dissociation of SiIOCH3* into SiOCH3* and I* on the Si-terminated HfSi(210) surface (lattice parameters b < c < a) | harmonic transition-state theory on r²SCAN+rVV10//rev-vdW-DF2 (remark: the same calculation in rev-vdW-DF2 missed its lab check on barriers) | log10 k_f(200 °C) in s⁻¹ 11.3 | log10 k_f(300 °C) in s⁻¹ 11.6 | log10 k_f(400 °C) in s⁻¹ 11.8 | log10 of the reverse rate coefficient in s⁻¹ per surface site at 300 °C, for unit coverages of the reacting species 11.5